{"compound": "cesium lithium rhodium fluoride CsLiRhF6", "space_group": "P312, #149", "method": "r²SCAN shifted to the HSE06 gap", "n(0)": 1.56, "clamped-ion dielectric permittivity ε(∞)": 2.42, "refractive index at 589 nm": 1.60, "Δn(λ → ∞)": 0.049, "optical anisotropy Δn (589 nm)": 0.086, "photon energy hν at the 1 per micron onset of direct absorption [eV]": 2.39}
{"compound": "BaMo3Te3", "space_group": "P63/m", "method": "r²SCAN+rVV10", "color coordinate L*": 70, "redness (a*)": -1, "b*": -2, "C*": 3}